Si(110):H (1 H per top Si), etch step (*Si)(*SiH)SiCl2 → the surface without it + SiCl2(g) (SiCl2 leaving; once the site has reacted with 1 HCl), 1.25 nm² cell / rev-vdW-DF2//r2SCAN+rVV10 (remark: r2SCAN+rVV10 missed its lab check on barriers) / reaction barrier height: 1.38 eV / activation energy of the reverse reaction starting from the adsorbed products: 0.63 eV
Cd3Y (Cmcm), r2SCAN structure, axes c < a < b / PBEsol + Boltzmann transport with a constant mean free path (remark: the same calculation in r2SCAN missed its lab check; the mean Hall coefficient's sign depends on the scattering that is assumed) / ordinary low-field Hall coefficient RH for B ∥ a at 295 K (negative for electrons): -0.862 ×10⁻¹⁰ m³/C / low-field ordinary Hall constant at 295 K for a field applied along the b direction (positive if hole-like): -0.179 ×10⁻¹⁰ m³/C / low-field ordinary Hall coeff. (295 K, B ∥ c, n-type negative): 3.55 ×10⁻¹⁰ m³/C / direction-averaged ordinary low-field Hall coefficient RH at 295 K (negative for electrons): 0.837 ×10⁻¹⁰ m³/C
5-layer stack of MoS2 in AbA BcB CbC BcB CaC stacking, sites lettered from the bottom, anions in capitals / rev-vdW-DF2 with spin-orbit coupling (remark: not checked against measurements) / conduction band edge Ec at 0.53 of the Γ–K distance from the zone center, relative to the vacuum level on the upper side: -4.673 eV / layer-projected weight of the conduction band minimum (CBM) on layer 1 from the bottom: 15 % / layer-projected weight of the conduction band minimum (CBM) on layer 2 from the bottom: 28 % / layer-projected weight of the conduction band minimum (CBM) on layer 3 from the bottom: 30 % / layer-projected weight of the conduction band minimum (CBM) on layer 4 from the bottom: 22 % / layer-projected weight of the conduction band minimum (CBM) on layer 5 from the bottom: 5 %
amorphous phase of In-Ga-Zn-O with 1:1:4 cation stoichiometry, O atom (bonded to 1 Ga and 3 Zn; 3.27 Å from the defect) at an O vacancy (charge +2; the missing O was bonded to 1 In and 3 Zn; nearest metals Zn at 2.0 Å, Zn at 2.3 Å, In at 2.4 Å, Zn at 2.6 Å and Zn at 3.3 Å) / HSE06 on r2SCAN geometries (remark: such values missed their lab check; a learned potential made the glass; the sign means little, as η is near 1) / ¹⁷O quadrupole coupling C_Q (eQV_zz/h): -2.91 MHz
Si-Br acid hydrolysis of SiH2(SiH3)-Br with H3O⁺ (halogen-etched Si cluster model, aqueous), 3 further explicit waters, etchant at 1 mol/L, associative path / DLPNO-CCSD(T)/CBS//B3LYP-D4 plus ωB97M-V/SMD solvation (remark: this method missed its lab check; rough, as its top isn't a saddle; probably too high, as the hydronium must stay beside the bond) / largest free energy barrier at 25 °C measured from the reactants or any preceding minimum: 67.0 kJ mol⁻¹ / per-bond log10 TST rate (rate in s⁻¹) for 1 M etchant at T = 25 °C: 1.1
gaseous GeEtCl⁻, doublet, anion of: chloro(ethyl)germanium / ωB97X-D3(BJ) / zero point energy (ZPE): 1.776 eV
bare, unpassivated NiSi(010) (space group No. 62, Pnma setting, b shortest), surface Si atom (bonded to H, 4 Ni and Si; 0.1 Å above the adsorbate-free surface's top heavy atom) beside reacted GeH4 (split into GeH3 (on Ni and Si) and H (on Si)), coverage 0.89 per nm² / r2SCAN+rVV10 (remark: the thin slab distorts; the surface is metastable, as it has a lower form; other products may be lower) / length of the Si–H bond: 1.50 Å / shortest Si-Ni bond distance: 2.27 Å / maximum Si–Ni bond length: 2.46 Å / interatomic distance between bonded Si atoms: 2.46 Å
V_O–Cl complex near the a-HfO2/a-In2O3 interface, 6.5 Å into the amorphous In2O3 from interface 1 / DFT (r2SCAN) (remark: one site in one model; a lower structure may be missing; not checked against measurements) / energy gain on capture of a free Cl atom (positive if bound), Fermi level at the a-In2O3 valence band maximum: 2.42 eV / energy released on binding a free Cl atom, with the Fermi level at mid-gap of amorphous In2O3: 2.98 eV / binding energy Eb referenced to an isolated Cl atom, positive for a bound state, for the Fermi level at the conduction band minimum of amorphous In2O3: 3.54 eV
amorphous phase of ZrO2, reaction Zr-O + H2O → Zr-OH + H-O of one molecule with one Zr-O bond, at one 2.05 Å bond picked as typical, with the attacked Zr bonded to 6 O, and the leaving O to 3 Zr at angles of 99° and 125° to the bond / PBE0-D3(BJ) on r2SCAN+rVV10 geometries (remark: a learned potential made the glass; the attacked bond doesn't fully break) / calculated Γ-point band gap of the cell at the transition state: 5.79 eV / calculated Γ-point electronic gap of the cell in the reaction's final state: 5.97 eV
GaAs (F-43m), Be_Ga at the Ga core of the 30° Shockley partial dislocation, Burgers vector 1/6⟨112⟩, line along ⟨110⟩, glide plane (111), core structure: glide set, with its core atoms paired along the line, one defect per 16.0 Å of line / HSE06 on r2SCAN geometries (remark: the same calculation in r2SCAN missed its lab check in Si; includes the potential of a charged line, which depends on the cell) / binding energy to the dislocation (positive = attractive) for a mid-gap Fermi level, charge state +1 at the core and -1 in the bulk: 0.20 eV / segregation energy to the dislocation for charge state -1, sign chosen so that positive means attraction: -0.10 eV
O vacancy with 2 N in place of 2 O beside it near the interface of amorphous Al2O3 on amorphous InGaZnO4, 1.2 Å into the amorphous Al2O3 from interface 1 / TASK (remark: one site in one model; a metastable level in HSE06; the defect moves or rebonds away from this site; includes a wider rearrangement of the stack; an unsure charge correction; the same calculation in HSE06 missed its lab check) / Fermi level above the amorphous InGaZnO4 VBM at which charge states +3 and +2 have equal formation energy: 1.20 eV
amorphous phase of In-Ga-Zn-O with 1:2:1 cation stoichiometry, Ga atom (neighbours O at 1.79, 1.83, 1.88 and 1.90 Å; nearest metal In at 2.91 Å), defect-free, quenched sample 3 / r2SCAN ΔSCF (remark: not checked against measurements; a learned potential made the glass) / Ga 2p binding energy relative to the average for gallium in the defect-free film: -0.02 eV
amorphous InGaZnO4 (cooled at 3 K/ps), Zn atom (bonded to 4 O at 1.97 to 2.07 Å), defect-free, quenched sample 1 / r2SCAN with semicore states (remark: such values missed their lab check; a learned potential made the glass) / zinc-67 quadrupolar coupling C_Q: -16.3 MHz
Mg in place of Al paired with a vacancy of N at the 180° domain wall on (10-10) in wurtzite AlN, the zigzag inversion boundary IDB*, charge +2, defect at (0.333, 0.667, 0) and (0.333, 0.667, -0.5) of the non-polar parent's cell, one defect per 93 Å² of wall, wall moving held flat / r2SCAN on r2SCAN+rVV10 geometries (remark: not checked against measurements) / energy barrier for moving the defect-free domain wall over the same wall area: 3.110 eV
anatase TiO2, Al-on-Ti substitution, charge +1, spin 1, about Cs symmetry / PBEsol on HSE06 geometries (remark: a lower, rearranged state exists) / N↑ − N↓ summed over all Al atoms: -0.01 electrons / N↑ − N↓ summed over all O atoms: 2.12 electrons / N↑ − N↓ summed over all Ti atoms: -0.11 electrons
the reaction Al(CH3)3* → Al(CH3)2* + CH3* on Al-terminated θ-CuAl2(001) precovered with 21.9 Cu per nm², 1.46 nm² cell / harmonic transition-state theory on rev-vdW-DF2 (remark: this method missed its lab check on clean surfaces' barriers; the surface itself rearranges; the layer rearranges into a lower form than its reference; an adsorbed state may be short-lived; the layer has a lower arrangement that the search missed; the barrier may be too high, as the path starts above the reactants' lowest state; counts from the reactant's rearranged layer; the top may be too high, as its layer is in a higher form than the reactant's; the layer is metastable; the products may have a lower form, or attract) / log10 of the reverse rate constant in s⁻¹ at 300 °C, per site at unit coverages: 11.8
gaseous AlMe2(OH), name: hydroxodimethylaluminium / ωB97M-V//ωB97X-D3(BJ) / energy change of the cation on relaxation from the neutral geometry: -0.71 eV
dehydrated a-SiO2 with 1.4 free OH groups per nm² and strained, exposed Si atoms, band of the bend of OH bonded to Si (mixed with the Si-O stretch of OH bonded to Si; one mode per cell) at the reacting site before the step O-H* + SiMe3(NMe2) → O-SiMe3* + HNMe2, 1.5 nm² cell / r2SCAN+rVV10 (remark: one small patch, and a learned potential made the glass) / relative contribution of the named vibration to the band: 62 %
SiIN(CH3)2 surface species on C54-TiSi2(131) with Si and Ti in the outermost layer (axis lengths a < b < c) / RPBE//rev-vdW-DF2 (remark: the same calculation in rev-vdW-DF2 missed its lab check; a bond is so stretched that an adsorbate may be little more than its pieces; some starts fell apart, so it may be short-lived) / formation energy relative to CH4(g), NH3(g), SiH4(g), HI(g) and H2(g): -0.11 eV
strained Si(001)-2x1:H (−3.0% in-plane, negative for compression), reaction Ge (second layer) + Si (top layer) → Ge (top layer) + Si (second layer) (direct exchange between the top two layers; the two bonded atoms swap places directly, with no adatom or vacancy to help), 2.22 nm² cell / transition-state theory on RPBE//r2SCAN+rVV10 (remark: not checked against measurements) / log10 of k in 1/s for the activated step at a temperature of 400 °C: -7.9 / log10 of k in 1/s for the activated step at a temperature of 600 °C: -2.8 / log10 of k in 1/s for the activated step at a temperature of 800 °C: 0.4 / log10 of k in 1/s for the activated step at a temperature of 1000 °C: 2.6
CH3CH2C(C)O(ads) → CH3CHC(C)O(ads) + H(ads) on the Ru(10-15) surface / optB88-vdW//rev-vdW-DF2 (remark: not checked against measurements) / surface reaction energy ΔE, each adsorbate in its own cell: -0.32 eV
a single Bi adatom on Cu(111) / r2SCAN+rVV10 (remark: this method missed its lab check on metal adatoms) / adatom adsorption energy E_ads (gas-phase atom as zero, negative if bound): -2.990 eV
WSi2(211) slab (I4/mmm), outer planes as cut: W/Si/Si/W at depths of 0.0/0.5/0.9/1.4 Å, axes: 3.2 × 3.2 × 7.9 Å / r2SCAN+rVV10//rev-vdW-DF2 (remark: not checked against measurements) / γ_surf (at mid-range chemical potentials): 3.62 J/m2
the reaction CCHCHCHCC* → CHCHCHC* + C2* on Al-terminated RuAl(100) / rev-vdW-DF2 / transition-state C–C bond length for the bond being broken: 2.27 Å / modulus of the imaginary harmonic frequency of the transition structure on a rigid slab: 246 cm-1 / net charge on the adsorbate at the saddle point (Bader partitioning): -3.95 e / ZPE correction to Ea,fwd: -0.07 eV